Computed values

Task: estimate the PBE result for SnSiO4 in Cmmm (-1% uniaxial strain along [001]).
Answer: calculated smallest direct gap 1.833 eV

Q: What does rSCAN give for SnSi₃ in P-4m2?
A: The calculated smallest direct gap is 0.685 eV.